Calculated properties

compound	case	theory	remark	Br 3d5/2 XPS BE shift (ref. Br bonded to Br in Br2 gas, adsorbate-free surface WF added) [eV]	initial-state contribution to the Br 3d5/2 core-level shift relative to Br bonded to Br in gas-phase Br2 (work function of the adsorbate-free surface added) [eV]	Br 3d5/2 binding-energy shift due to final-state effects (relative to Br bonded to Br in Br2 gas, with the adsorbate-free surface's work function added) [eV]
bare W(110) surface	Br atom (bonded to 3 W of the surface; one of 2 alike) of reacted Br2 (split into 2 × Br (on W)), adsorbed at an areal density of 0.88/nm²	r2SCAN ΔSCF on r2SCAN+rVV10 geometries	not checked against measurements; other products may be lower	-2.73	0.56	-3.29